{"compound": "ZrVAs", "space_group": "Fmmm", "method": "PBEsol+DMFT", "max. long-lived d moment (PM state) [μB]": 0.210, "largest instantaneous d-shell magnetic moment [μB]": 1.819, "mass enhancement m*/m": 1.186}
{"compound": "Ta2W3V4", "space_group": "P-3m1", "method": "r²SCAN", "volume per atom [Å³ per atom]": 15.1}
{"compound": "ordered Mo0.5W0.5Ge2", "space_group": "Cmmm", "method": "vdW-DF3-opt1", "D(E) averaged from about 0.2 eV below to about 0.2 eV above EF [states/eV per atom]": 0.291}
{"compound": "BiCuO2", "space_group": "C2/m", "method": "MACE-MPA-0 (machine-learned potential)", "volume per atom [Å³ per atom]": 17.5}